First-principles data

HSE06 ΔSCF on r²SCAN geometries gives an In atom (neighbours O at 2.08, 2.09, 2.14, 2.17 and 2.24 Å; nearest metal Ga at 3.04 Å) in a-InGaZnO₄ cooled at a rate of 270 × 10¹² K/s (defect-free, quenched sample 8) (remark: not checked against measurements; a learned potential made the glass) an In 3d core-level shift (CLS) from the mean In binding energy in the pristine film of 0.58 eV.